Formula  Case  Method  Remark  Result
polar orthorhombic (Pca21) HfO2 with Y on 12.5% of the cation sites and compensating vacancies on 3.12% of the O sites, with the dopants filling adjacent cation planes in turn, normal to the polar phase's a axis  stress-free, Hf28Y4O62 cell, single domain, axis 1 the long one and 3 along the polarization as counted from fluorite  DFT (PBEsol)  not checked against measurements  stress-form piezoelectric constant (e33) -1.08 C m⁻²; stress-form piezoelectric constant (e31) -0.59 C m⁻²; stress-form piezoelectric constant (e32) -1.20 C m⁻²; stress-form piezoelectric constant (e15) -0.04 C m⁻²; stress-form piezoelectric constant (e24) 0.77 C m⁻²
wurtzite ZnO with Li on 25% of the cation sites and B on 25% of the cation sites  stress-free, one quasi-random Zn24Li12B12O48 cell, single domain  r2SCAN+rVV10  not checked against measurements  stress-form piezoelectric constant (e33) 1.02 C m⁻²; stress-form piezoelectric constant (e31) -0.77 C m⁻²; stress-form piezoelectric constant (e15) -0.39 C m⁻²; e31,f -1.31 C m⁻²
wurtzite GaN with P on 4.17% of the anion sites  stress-free, Ga48P2N46 cell, single domain  r2SCAN+rVV10  not checked against measurements  stress-form piezoelectric constant (e33) 0.76 C m⁻²; stress-form piezoelectric constant (e31) -0.40 C m⁻²; stress-form piezoelectric constant (e15) -0.28 C m⁻²; e31,f -0.58 C m⁻²
wurtzite AlN containing 25 at.% yttrium relative to total cations  stress-free, one quasi-random Al36Y12N48 cell, single domain  HSE06 hybrid DFT  not checked against measurements  stress-form piezoelectric constant (e33) 1.94 C m⁻²; stress-form piezoelectric constant (e31) -0.77 C m⁻²; stress-form piezoelectric constant (e15) -0.40 C m⁻²; e31,f -1.66 C m⁻²
wurtzite AlN with Be on 25% of the cation sites and Ge on 25% of the cation sites  stress-free, one quasi-random Al24Be12Ge12N48 cell, single domain  DFT-LDA  not checked against measurements  stress-form piezoelectric constant (e33) 1.13 C m⁻²; stress-form piezoelectric constant (e31) -0.45 C m⁻²; stress-form piezoelectric constant (e15) -0.27 C m⁻²; e31,f -0.73 C m⁻²
polar orthorhombic (Pca21) Hf0.5Zr0.5O2  (011) film at +1% biaxial strain, one quasi-random Hf16Zr16O64 cell, single domain, axis 1 the long one and 3 along the polarization as counted from fluorite  DFT-LDA  not checked against measurements  stress-form piezoelectric constant (e33) -1.62 C m⁻²; stress-form piezoelectric constant (e31) -1.58 C m⁻²; stress-form piezoelectric constant (e32) -1.64 C m⁻²; stress-form piezoelectric constant (e15) -0.27 C m⁻²; stress-form piezoelectric constant (e24) 0.70 C m⁻²
wurtzite BeO containing 50 at.% magnesium relative to total cations  stress-free, one quasi-random Be24Mg24O48 cell, single domain  r2SCAN meta-GGA  not checked against measurements  stress-form piezoelectric constant (e33) 2.24 C m⁻²; stress-form piezoelectric constant (e31) -0.62 C m⁻²; stress-form piezoelectric constant (e15) -0.20 C m⁻²; e31,f -2.00 C m⁻²
Ga- and Nb-codoped o-Hf0.5Zr0.5O2 (Pca2₁), Ga at 12.5% and Nb at 12.5% of the cation sublattice  stress-free, one quasi-random Hf12Zr12Ga4Nb4O64 cell, single domain, axis 1 the long one and 3 along the polarization as counted from fluorite  r2SCAN+rVV10  not checked against measurements; functionals disagree widely  stress-form piezoelectric constant (e33) -2.10 C m⁻²
wurtzite Al0.67Sc0.33N with Ga on 16.7% of the cation sites  (0001) film at -2% biaxial strain, one quasi-random Al24Sc16Ga8N48 cell, single domain  r2SCAN+rVV10  not checked against measurements  stress-form piezoelectric constant (e33) 1.63 C m⁻²; stress-form piezoelectric constant (e31) -0.75 C m⁻²; stress-form piezoelectric constant (e15) -0.40 C m⁻²; e31,f -1.57 C m⁻²
polar orthorhombic (Pca21) Hf0.5Zr0.5O2 with Sr on 3.12% of the cation sites and compensating vacancies on 1.56% of the O sites  (111) film at +3% biaxial strain, one quasi-random Zr16Hf15SrO63 cell, single domain, axis 1 the long one and 3 along the polarization as counted from fluorite  r2SCAN meta-GGA  not checked against measurements; functionals disagree widely  stress-form piezoelectric constant (e33) -1.94 C m⁻²
wurtzite AlN with Sc on 41.7% of the cation sites  (0001) film at +2% biaxial strain, one quasi-random Al28Sc20N48 cell, single domain  DFT (PBEsol)  not checked against measurements; functionals disagree widely  stress-form piezoelectric constant (e33) 4.49 C m⁻²
Si-doped, O-deficient polar orthorhombic Pca2_1 HfO2 with Si on 6.25% of cation sites and uncompensated vacancies on 3.12% of O sites  stress-free, one quasi-random Hf30Si2O62 cell, single domain, axis 1 the long one and 3 along the polarization as counted from fluorite  HSE06 hybrid DFT  not checked against measurements  stress-form piezoelectric constant (e33) -1.57 C m⁻²; stress-form piezoelectric constant (e31) -1.60 C m⁻²; stress-form piezoelectric constant (e32) -0.98 C m⁻²; stress-form piezoelectric constant (e15) -0.32 C m⁻²; stress-form piezoelectric constant (e24) 0.79 C m⁻²
wurtzite AlN:Si with 6.25% cation-site substitution and 2.08% of cation sites vacant for charge compensation  (0001) film at -1% biaxial strain, one quasi-random Al44Si3N48 cell, single domain  r2SCAN+rVV10  not checked against measurements  stress-form piezoelectric constant (e33) 1.34 C m⁻²; stress-form piezoelectric constant (e31) -0.64 C m⁻²; stress-form piezoelectric constant (e15) -0.39 C m⁻²; e31,f -0.99 C m⁻²
(Zn, Ti)-codoped w-GaN with Zn on 8.33% and Ti on 8.33% of cation sites  (0001) film at +2% biaxial strain, one quasi-random Ga40Zn4Ti4N48 cell, single domain  r2SCAN+rVV10  not checked against measurements  stress-form piezoelectric constant (e33) 1.24 C m⁻²; stress-form piezoelectric constant (e31) -0.22 C m⁻²; stress-form piezoelectric constant (e15) -0.15 C m⁻²; e31,f -0.60 C m⁻²
polar orthorhombic (Pca21) ZrO2 with Cr on 12.5% of the cation sites and compensating vacancies on 3.12% of the O sites  stress-free, one quasi-random Zr28Cr4O62 cell, single domain, axis 1 the long one and 3 along the polarization as counted from fluorite  r2SCAN meta-GGA  not checked against measurements  stress-form piezoelectric constant (e33) -1.02 C m⁻²; stress-form piezoelectric constant (e31) -1.06 C m⁻²; stress-form piezoelectric constant (e32) -1.33 C m⁻²; stress-form piezoelectric constant (e15) -0.11 C m⁻²; stress-form piezoelectric constant (e24) 0.62 C m⁻²
wurtzite AlN containing 25 at.% scandium relative to total cations  (0001) film at -2% biaxial strain, one quasi-random Al36Sc12N48 cell, single domain  DFT (PBEsol)  not checked against measurements  stress-form piezoelectric constant (e33) 1.72 C m⁻²; stress-form piezoelectric constant (e31) -0.79 C m⁻²; stress-form piezoelectric constant (e15) -0.42 C m⁻²; e31,f -1.60 C m⁻²
wurtzite GaN containing 8.33 at.% boron relative to total cations  (0001) film at +1% biaxial strain, one quasi-random Ga44B4N48 cell, single domain  DFT-LDA  not checked against measurements  stress-form piezoelectric constant (e33) 0.83 C m⁻²; stress-form piezoelectric constant (e31) -0.33 C m⁻²; stress-form piezoelectric constant (e15) -0.23 C m⁻²; e31,f -0.54 C m⁻²
polar orthorhombic (Pca21) HfO2 with Nd on 6.25% of the cation sites and compensating vacancies on 1.56% of the O sites  (111) film at 0% biaxial strain, one quasi-random Hf30Nd2O63 cell, single domain, axis 1 the long one and 3 along the polarization as counted from fluorite  DFT-LDA  not checked against measurements  stress-form piezoelectric constant (e33) -1.51 C m⁻²; stress-form piezoelectric constant (e31) -1.17 C m⁻²; stress-form piezoelectric constant (e32) -1.39 C m⁻²; stress-form piezoelectric constant (e15) -0.15 C m⁻²; stress-form piezoelectric constant (e24) 0.68 C m⁻²
polar orthorhombic (Pca21) ZrO2 with Mg on 6.25% of the cation sites and compensating vacancies on 3.12% of the O sites  (001) film at +2% biaxial strain, one quasi-random Zr30Mg2O62 cell, single domain, axis 1 the long one and 3 along the polarization as counted from fluorite  r2SCAN+rVV10  not checked against measurements  stress-form piezoelectric constant (e33) -1.61 C m⁻²; stress-form piezoelectric constant (e31) -2.11 C m⁻²; stress-form piezoelectric constant (e32) -2.02 C m⁻²; stress-form piezoelectric constant (e15) -0.24 C m⁻²; stress-form piezoelectric constant (e24) 0.71 C m⁻²
(Mg, Zr)-codoped w-AlN with Mg on 16.7% and Zr on 16.7% of cation sites  (0001) film at 0% biaxial strain, one quasi-random Al32Mg8Zr8N48 cell, single domain  DFT (PBEsol)  not checked against measurements  stress-form piezoelectric constant (e33) 2.49 C m⁻²; stress-form piezoelectric constant (e31) -0.72 C m⁻²; stress-form piezoelectric constant (e15) -0.32 C m⁻²; e31,f -2.15 C m⁻²
(Mg, V)-codoped w-AlN with Mg on 16.7% and V on 8.33% of cation sites  stress-free, one quasi-random Al36Mg8V4N48 cell, single domain  DFT (PBEsol)  not checked against measurements  stress-form piezoelectric constant (e33) 1.71 C m⁻²; stress-form piezoelectric constant (e31) -0.58 C m⁻²; stress-form piezoelectric constant (e15) -0.27 C m⁻²; e31,f -1.27 C m⁻²
wurtzite GaN containing 33.3 at.% lutetium relative to total cations  (0001) film at -2% biaxial strain, one quasi-random Ga32Lu16N48 cell, single domain  DFT-LDA  not checked against measurements  stress-form piezoelectric constant (e33) 1.16 C m⁻²; stress-form piezoelectric constant (e31) -0.60 C m⁻²; stress-form piezoelectric constant (e15) -0.43 C m⁻²; e31,f -1.18 C m⁻²
(Zn, Si)-codoped w-AlN with Zn on 8.33% and Si on 8.33% of cation sites  (0001) film at +3% biaxial strain, one quasi-random Al40Zn4Si4N48 cell, single domain  DFT (PBEsol)  not checked against measurements  stress-form piezoelectric constant (e33) 2.16 C m⁻²; stress-form piezoelectric constant (e31) -0.44 C m⁻²; stress-form piezoelectric constant (e15) -0.15 C m⁻²; e31,f -1.28 C m⁻²
wurtzite GaN with Lu on 16.7% of the cation sites  (0001) film at +3% biaxial strain, one quasi-random Ga40Lu8N48 cell, single domain  r2SCAN meta-GGA  not checked against measurements  stress-form piezoelectric constant (e33) 1.84 C m⁻²; stress-form piezoelectric constant (e31) -0.29 C m⁻²; stress-form piezoelectric constant (e15) -0.10 C m⁻²; e31,f -1.03 C m⁻²
charge-compensated Y/Ga co-doped polar orthorhombic Hf0.5Zr0.5O2 (Pca2_1) with Y on 6.25% and Ga on 6.25% of cation sites and vacancies on 3.12% of O sites  stress-free, one quasi-random Hf14Zr14Y2Ga2O62 cell, single domain, axis 1 the long one and 3 along the polarization as counted from fluorite  DFT (PBEsol)  not checked against measurements  stress-form piezoelectric constant (e33) -1.03 C m⁻²; stress-form piezoelectric constant (e31) -0.82 C m⁻²; stress-form piezoelectric constant (e32) -1.53 C m⁻²; stress-form piezoelectric constant (e15) 0.02 C m⁻²; stress-form piezoelectric constant (e24) 0.73 C m⁻²
(Ca, Ti)-codoped w-Al0.75Sc0.25N with Ca on 8.33% and Ti on 8.33% of cation sites  stress-free, one quasi-random Al28Sc12Ti4Ca4N48 cell, single domain  DFT (PBEsol)  not checked against measurements  stress-form piezoelectric constant (e33) 2.58 C m⁻²; stress-form piezoelectric constant (e31) -0.69 C m⁻²; stress-form piezoelectric constant (e15) -0.26 C m⁻²; e31,f -2.52 C m⁻²
polar orthorhombic (Pca21) Hf0.5Zr0.5O2 with Sr on 9.38% of the cation sites and compensating vacancies on 4.69% of the O sites  stress-free, one quasi-random Zr15Hf14Sr3O61 cell, single domain, axis 1 the long one and 3 along the polarization as counted from fluorite  r2SCAN meta-GGA  not checked against measurements  stress-form piezoelectric constant (e33) -1.16 C m⁻²; stress-form piezoelectric constant (e31) -0.83 C m⁻²; stress-form piezoelectric constant (e32) -1.17 C m⁻²; stress-form piezoelectric constant (e15) 0.13 C m⁻²; stress-form piezoelectric constant (e24) 0.61 C m⁻²
w-AlN:B with B at 16.7% of cation sites, filling adjacent (0001) cation layers successively  stress-free, Al40B8N48 cell, single domain  r2SCAN+rVV10  not checked against measurements  stress-form piezoelectric constant (e33) 1.59 C m⁻²; stress-form piezoelectric constant (e31) -0.41 C m⁻²; stress-form piezoelectric constant (e15) -0.32 C m⁻²; e31,f -0.86 C m⁻²
Mg- and W-codoped o-ZrO2 (Pca2₁), Mg at 3.12% and W at 3.12% of the cation sublattice  stress-free, one quasi-random Zr30MgWO64 cell, single domain, axis 1 the long one and 3 along the polarization as counted from fluorite  r2SCAN meta-GGA  not checked against measurements  stress-form piezoelectric constant (e33) -1.72 C m⁻²; stress-form piezoelectric constant (e31) -2.64 C m⁻²; stress-form piezoelectric constant (e32) -2.09 C m⁻²; stress-form piezoelectric constant (e15) -0.40 C m⁻²; stress-form piezoelectric constant (e24) 0.70 C m⁻²
polar orthorhombic (Pca21) ZrO2 with Y on 6.25% of the cation sites and Nb on 6.25% of the cation sites  stress-free, one quasi-random Zr28Y2Nb2O64 cell, single domain, axis 1 the long one and 3 along the polarization as counted from fluorite  DFT (PBEsol)  not checked against measurements  stress-form piezoelectric constant (e33) -1.61 C m⁻²; stress-form piezoelectric constant (e31) -1.73 C m⁻²; stress-form piezoelectric constant (e32) -1.83 C m⁻²; stress-form piezoelectric constant (e15) -0.27 C m⁻²; stress-form piezoelectric constant (e24) 0.83 C m⁻²
wurtzite GaN containing 41.7 at.% scandium relative to total cations  stress-free, one quasi-random Ga28Sc20N48 cell, single domain  HSE06 hybrid DFT  not checked against measurements  stress-form piezoelectric constant (e33) 1.87 C m⁻²; stress-form piezoelectric constant (e31) -0.54 C m⁻²; stress-form piezoelectric constant (e15) -0.22 C m⁻²; e31,f -1.66 C m⁻²
Li-substituted wurtzite Zn0.67Mg0.33O, 8.33% on cation sites, with 4.17% of O sites vacant to compensate  stress-free, one quasi-random Zn28Mg16Li4O46 cell, single domain  DFT-LDA  not checked against measurements  stress-form piezoelectric constant (e33) 1.45 C m⁻²; stress-form piezoelectric constant (e31) -0.57 C m⁻²; stress-form piezoelectric constant (e15) -0.45 C m⁻²; e31,f -1.39 C m⁻²